Calculated properties

When an O vacancy with added SH near the interface of amorphous HfO2 on amorphous In2O3 (0.6 Å into the amorphous In2O3 from interface 1) is calculated with TASK (remark: one site in one model; a metastable level in HSE06; the glass itself may hold the carrier; the passivant doesn't stay bonded at the defect; the same calculation in HSE06 missed its lab check), the (+2/+1) charge transition level above the a-In$_{2}$O$_{3}$ VBM is 0.25 eV.